Q: What does RPBE ΔSCF on r2SCAN+rVV10 geometries give for a surface Ir atom (bonded to 9 Ir, and to C of the adsorbate; 0.1 Å above the adsorbate-free surface's top heavy atom) beside the adsorbed product of the step Cu(acac)2 → Cu(acac)* + acac* on bare Ir(111) (coverage 0.98 per nm²) (remark: its lab check passed, but had no case like this; the product may have lower forms)?
A: The core-level Ir 4f7/2 binding energy (from the Fermi level, calibrated to one measured line) is 60.56 eV and the core-level Ir 4f7/2 binding-energy shift (relative to the substrate's own line) is -0.25 eV.